compound	space group	theory	volume [Å³ per atom]
Fe3Rh2	P4/mmm	MACE-MPA-0 (machine-learned potential)	13.3